[r2SCAN] Ti (space group P63/mmc), interstitial He, most stable site, He next to 3 Ti: shortest He-Ti distance = 1.85 Å, distance of He from the nearest ideal Ti site = 1.69 Å